Computed values

Task: estimate the HSE06 result for the (100) surface of MgCd2Hg2S5 (I-4m2) (8.3 Å film).
Answer: mean distance to the closest neighbouring atom 2.464 Å, z_max − z_min of the slab's atomic positions 6.659 Å and shortest interatomic distance d_min 2.387 Å

Q: What does vdW-DF2 give for Cu_Ni in cubic Y₂NiZn (Fm3̄m, no. 225) (25% Cu substitution)?
A: The electronic density of states near the Fermi level (within about 0.4 eV) is 0.867 states/eV per atom.